DFT results

At the PET-OMAD-S (machine-learned potential) level, HfZr5Ti4Si6 in Amm2 shows an enthalpy of formation of -0.9 eV atom⁻¹.

According to PET-OMAD-S+D3(BJ) (machine-learned potential), RbCs5Br6 in P2/m, #10 (-2.4% [100] uniaxial strain, lateral dimensions fixed) has an E(ε) − E(0) of 2.341 meV atom⁻¹ and a longitudinal stress in uniaxial tension (+) or compression (−) of -0.932 GPa.

According to PBE, Al2Cu9W in P-3m1, #164 (under an applied pressure of 2.5 GPa) has a theoretical bandgap of 0.0 eV.

According to LAK, PtLi2C2 in P-3m1, #164 ([11-20] axis strained uniaxially by -0.5%) has a cell volume per atom of 14 A^3/atom.

According to PBE, TaRu in R-3m (remark: doubtful: it includes the strain energy of another functional's geometry) has an enthalpy of formation of 0.0 eV atom⁻¹.

At the PBEsol level, CdFeNa2As2 in P-4m2, #115 (spin-paired calculation) shows a density of electronic states g(E) within roughly 0.4 eV on either side of the Fermi level of 1.052 states/eV per atom and an energy relative to the ferromagnetically initialized state of 690.3 meV per Fe atom.

According to LDA, PbHgSe2 in P-4m2 has a theoretical bandgap of 0.0 eV.

At the PBE+U level, Fe4GdSi2 in P4_2/mnm, #136 shows a highest spin moment of any atom of 6.980 μ_B.

According to rev-vdW-DF2, TiSiCSn in R3m, #160 has a magnetic moment of 0.1 Bohr magnetons per atom.

According to PET-OMat-S (machine-learned potential), Al8P3As5 in Pm, #6 has a frequency of the lowest Γ-point optical mode (negative values denote imaginary frequencies) of 60.86 1/cm.

According to PBEsol, FePdCo2 in P2_1/m, #11 has a cell volume per atom of 12 A^3/atom.

At the PET-MAD-S 1.6 (machine-learned potential) level, Ga2TeS in R-3m, #166 (remark: without LO-TO splitting) shows a maximum zone-center phonon frequency (no LO-TO splitting) of 180 1/cm.

When unstrained FeAs (MnP type, Pnma) is measured, the ordered moment is 0.51 μB (for Fe, double-helix order). At the LDA level, westerveldite (iron arsenide) (-1.2% (010) biaxial strain) (remark: doubtful: the smearing may have much effect on the result) shows a highest spin moment of any atom of 0.729 μ_B.

According to LDA+U, titanium orthosilicate (TiSiO4) in F-43m, #216 (-0.75% (001) biaxial strain) has a theoretical direct band gap of 4.507 eV.

At the SevenNet-0 (machine-learned potential) level, WVHf in Imma, #74 shows a cell volume per atom of 17 A^3/atom.

At the LDA level, In8TeSSe6 in Cm (remark: doubtful: the gap is so narrow that the bands may be inverted) shows a me* of 0.06 mₑ.

At the LDA level, silicon dioxide (SiO2) in P6_222, #180 (remark: doubtful) shows a hole effective mass (harmonic mean over directions) of 2.659 mₑ.

At the PBEsol level, hafnium mononitride (HfN) in P6_3/mmc, #194 (-1.5% (0001) biaxial strain) shows an E(ε) − E(0) of 11.15 meV atom⁻¹ and a direction-averaged in-plane stress σip (positive for tension) of -10.02 GPa.

According to SevenNet-0 (machine-learned potential), NbTaLi2Se6 in R3, #146 has a bulk modulus B of 13 GPa.

Experimentally, SiC (3C, F-43m) has a Debye temperature of 1200 K (quoted as acoustic-phonon Debye temperature, approximate). Experimentally, SiC (phase not stated) has a Poisson's ratio of 0.16 (ceramic, hot-pressed), a longitudinal speed of sound of 13.06 km/s (approximate) and a transverse speed of sound of 7.5 km/s (ceramic, 298 K, hot-pressed). At the r2SCAN level, silicon carbide (SiC) in P3m1, #156 shows a second-order elastic constant C33 of 561.4 GPa, a second-order elastic constant C44 of 134.8 GPa, a ν_VRH of 0.167, a longitudinal wave velocity of the polycrystalline aggregate of 12.14 km s⁻¹, an isotropic aggregate VS of 7.677 km s⁻¹ and an elastic Debye temperature θD of 1143 K.

At the PBEsol level, CoIrGe in P6_3/mmc, #194 shows a density of electronic states g(E) within roughly 0.2 eV on either side of the Fermi level of 0.699 states/eV per atom.

According to PBEsol, Ge3Sn2C3 in P3m1 (remark: doubtful: it includes the strain energy of another functional's geometry) has an enthalpy of formation of 0.4 eV atom⁻¹.

At the PET-OMat-S (machine-learned potential) level, MnKP2S7 in C2, #5 shows an isotropic shear modulus μ (Hill approximation) of 7.20 GPa, a Hill-averaged Young's modulus of 18.37 GPa, a ν_VRH of 0.276, a longitudinal wave velocity of the polycrystalline aggregate of 3.175 km s⁻¹, an isotropic aggregate VS of 1.766 km s⁻¹ and an elastic Debye temperature θD of 200.6 K.

According to PET-OMat-S (machine-learned potential), RuAg3Co2 in P2/m, #10 (remark: without LO-TO splitting) has a maximum zone-center phonon frequency (no LO-TO splitting) of 225 1/cm.